BiPd2O4 [No. 2], Pt incorporated on the Pd sublattice (Pt_Pd) (site 3 of 4), 1 in 8 by HSE06 hybrid DFT -> near-Fermi-level density of states (DOS, window half-width ≈ 0.4 eV) 0.037 states/eV per atom
WNbO4 [No. 109], neutral Nb vacancy (V_Nb), 36-atom cell by r²SCAN+SOC -> near-Fermi-level density of states (DOS, window half-width ≈ 0.4 eV) 0.304 states/eV per atom
InRu4Nb3 [No. 166], Cu incorporated on the Ru sublattice (Cu_Ru) (next to 1 In, 7 Nb and 6 Ru), 1 in 16 by r²SCAN+rVV10+SOC -> near-Fermi-level density of states (DOS, window half-width ≈ 0.4 eV) 0.698 states/eV per atom
CuPdLu2 [No. 26] by r2SCAN meta-GGA -> near-Fermi-level density of states (DOS, window half-width ≈ 0.4 eV) 0.584 states/eV per atom, arithmetic mean of the Voigt and Reuss shear moduli 31.08 GPa, modulus of elasticity (Hill average) 83.75 GPa, polycrystalline Poisson's ratio ν (Hill average) 0.347, longitudinal sound velocity vl (polycrystalline) 3.539 km s⁻¹, polycrystalline transverse sound velocity 1.711 km s⁻¹
ZrZn3 [P63/mmc], neutral Zn vacancy, 24-atom cell by r²SCAN+SOC -> near-Fermi-level density of states (DOS, window half-width ≈ 0.4 eV) 0.417 states/eV per atom
CaZn4Al2 [I4/mmm], neutral Zn vacancy, 28-atom cell by AM05 -> near-Fermi-level density of states (DOS, window half-width ≈ 0.4 eV) 0.355 states/eV per atom
GeSi2C2Sn [P63mc] by HISS -> near-Fermi-level density of states (DOS, window half-width ≈ 0.4 eV) 0.063 states/eV per atom
Y6As2Sb3Bi [P-1], neutral Bi-on-Sb antisite (site 1 of 2), 36-atom cell by r²SCAN+D3(BJ)+SOC -> near-Fermi-level density of states (DOS, window half-width ≈ 0.4 eV) 0.131 states/eV per atom
ZnCoHf4 [No. 123] by r²SCAN+rVV10 -> near-Fermi-level density of states (DOS, window half-width ≈ 0.4 eV) 0.618 states/eV per atom, spin polarisation near the Fermi level -4.22 %, largest single-site spin moment (m_max) 1.371 μB
Co5Rh3Ru2 [No. 156] by OFR2 -> near-Fermi-level density of states (DOS, window half-width ≈ 0.4 eV) 1.158 states/eV per atom, spin polarisation near the Fermi level -15.76 %, largest single-site spin moment (m_max) 1.826 μB
L10 IrNb by optB88-vdW -> near-Fermi-level density of states (DOS, window half-width ≈ 0.4 eV) 0.857 states/eV per atom
D022 TaAl3 [I4/mmm] by vdW-DF2 -> near-Fermi-level density of states (DOS, window half-width ≈ 0.4 eV) 0.185 states/eV per atom
Rh2FeS4 [No. 141] by r2SCAN meta-GGA -> near-Fermi-level density of states (DOS, window half-width ≈ 0.4 eV) 0.607 states/eV per atom
Pd9HfMg2 [No. 123], In incorporated on the Mg sublattice (In_Mg), 1 in 4 by HSE12s -> near-Fermi-level density of states (DOS, window half-width ≈ 0.4 eV) 0.437 states/eV per atom
PdSe2 [No. 205] by optB88-vdW -> near-Fermi-level density of states (DOS, window half-width ≈ 0.4 eV) 0.611 states/eV per atom
PtNiPd4 [No. 1] by EV93 -> near-Fermi-level density of states (DOS, window half-width ≈ 0.4 eV) 1.491 states/eV per atom, spin polarisation near the Fermi level -41.70 %, largest single-site spin moment (m_max) 1.006 μB
Al2PtSrSi [No. 107], neutral Pt-on-Al antisite (Pt_Al), 25-atom cell by r2SCAN meta-GGA -> near-Fermi-level density of states (DOS, window half-width ≈ 0.4 eV) 0.326 states/eV per atom
AlInRh4Sc2 [No. 123] by HISS -> near-Fermi-level density of states (DOS, window half-width ≈ 0.4 eV) 0.149 states/eV per atom
PtNi2Sn4 [R-3m], neutral Sn interstitial, 28-atom cell by HSE06 hybrid DFT -> near-Fermi-level density of states (DOS, window half-width ≈ 0.4 eV) 0.283 states/eV per atom
cubic Ti2C by DFT (PBEsol) -> near-Fermi-level density of states (DOS, window half-width ≈ 0.4 eV) 0.523 states/eV per atom
Ba2Nb5O9 [P4/mmm], Se substituting for O (site 1 of 4), 1 in 18 by mBEEF -> near-Fermi-level density of states (DOS, window half-width ≈ 0.4 eV) 0.243 states/eV per atom
TiZrSe4 [No. 10], Ge incorporated on the Se sublattice (Ge_Se) (next to 2 Ti and 1 Zr), 1 in 16 by r2SCAN meta-GGA -> near-Fermi-level density of states (DOS, window half-width ≈ 0.4 eV) 0.334 states/eV per atom
AlNb4C2As [No. 187] by r2SCAN meta-GGA -> near-Fermi-level density of states (DOS, window half-width ≈ 0.4 eV) 0.359 states/eV per atom
Cu2NiCo [No. 187], Zn incorporated on the Cu sublattice (Zn_Cu) (next to 6 Cu and 6 Ni), 25% Zn by MGGAC -> near-Fermi-level density of states (DOS, window half-width ≈ 0.4 eV) 0.580 states/eV per atom, spin polarisation near the Fermi level -35.33 %, M_tot per cell 4.353 μB, largest single-site spin moment (m_max) 1.993 μB
InZn2AuLa [No. 119], Mg incorporated on the In sublattice (Mg_In), 1 in 5 by r²SCAN+rVV10+SOC -> near-Fermi-level density of states (DOS, window half-width ≈ 0.4 eV) 0.603 states/eV per atom
HfCo2Ga [Fm-3m], neutral Hf vacancy, 32-atom cell by HSE03 (remark: doubtful) -> near-Fermi-level density of states (DOS, window half-width ≈ 0.4 eV) 0.504 states/eV per atom, spin polarisation near the Fermi level -21.40 %, M_tot per cell 20.55 μB, largest single-site spin moment (m_max) 1.734 μB
In6IrSe2S [No. 1] by optB88-vdW -> near-Fermi-level density of states (DOS, window half-width ≈ 0.4 eV) 0.235 states/eV per atom
AuPdO2 [No. 194] by rVV10 -> near-Fermi-level density of states (DOS, window half-width ≈ 0.4 eV) 0.598 states/eV per atom
TaNbMo5P7 [P3m1], neutral H interstitial, 42-atom cell by r²SCAN-L -> near-Fermi-level density of states (DOS, window half-width ≈ 0.4 eV) 0.433 states/eV per atom
AgPt3 [No. 139] by DFT-LDA -> near-Fermi-level density of states (DOS, window half-width ≈ 0.4 eV) 1.133 states/eV per atom
Mg2PdZn5 [I4/mmm] by DFT (PBEsol) -> near-Fermi-level density of states (DOS, window half-width ≈ 0.4 eV) 0.312 states/eV per atom
Au2Ca2Ba [No. 36] by HSE06 hybrid DFT -> near-Fermi-level density of states (DOS, window half-width ≈ 0.4 eV) 0.580 states/eV per atom